Calculated properties

With rev-vdW-DF2, we obtain for a sheet of NbMoS3Se (remark: doubtful) a workfunction of 6.18 eV.